Simulation summary

compound & space group & theory & remark & mixing enthalpy with respect to P1 RbSeS2 and P1 RbTeS2 [meV/atom] \\
\hline
Rb2TeSeS4 & P1 & hybrid DFT (HSE06) & doubtful: it includes the strain energy of another functional's geometry & -18.23 \\